Task: estimate the LAK on r²SCAN geometries result for an O atom (bonded to 3 In and 1 Ga at 2.03 to 2.31 Å) in reduced-density amorphous InGaZnO₄ (ρ = 4.75 g cm⁻³) (non-defective cell, melt-quench realization 7) (remark: such values missed their lab check; a learned potential made the glass).
Answer: quadrupole coupling C_Q of ¹⁷O -3.18 MHz